According to r²SCAN, hexagonal Li3Mg2Ti2B2 (space group P-6m2, no. 187) has a K_0 of 49 GPa. At the r²SCAN level, hexagonal Li2Gd2InSn (space group P-6m2, no. 187) shows a K_0 of 50 GPa. At the r²SCAN level, tetragonal TiAu2 (space group I4/mmm, no. 139) (spin-paired calculation) shows a K_0 of 170 GPa. According to r2SCAN+rVV10, hexagonal GaAsO3 (space group P6322, no. 182) has a K_0 of 53 GPa. According to r²SCAN, hexagonal VMoP2 (space group P63/mmc, no. 194) has a K_0 of 204 GPa. According to r²SCAN, tetragonal Zr2CuIn8 (space group P4/mmm, no. 123) (spin-paired calculation) has a K_0 of 77 GPa. According to r²SCAN, tetragonal Ti2TaMnOs4 (space group I4/mmm, no. 139) has a K_0 of 270 GPa. According to r²SCAN, hexagonal Li15Sn2Si (space group P6/mmm, no. 191) has a K_0 of 27 GPa.